Simulation summary

- Ir5Pt (space group Cmmm), (100) facet, film thickness 5.8 Å: HSEsol (remark: doubtful: it includes the strain energy of another functional's geometry) surface energy 3.40 J/m²
- Cs2AgBiCl6 (cesium silver bismuth chloride) (space group I4/m), (100) facet, film thickness 7.5 Å: r2SCAN (remark: doubtful: it includes the strain energy of another functional's geometry) surface energy 0.26 J/m²
- MgCN2 (magnesium cyanamide) (space group R-3m), (10-10) facet, film thickness 4.7 Å: MACE-MPA-0 (machine-learned potential) surface energy 1.20 J/m²
- BaMn2Ge2 (space group I4/mmm), (101) facet, film thickness 3.8 Å: HSE06 (remark: doubtful: it includes the strain energy of another functional's geometry) surface energy 0.78 J/m²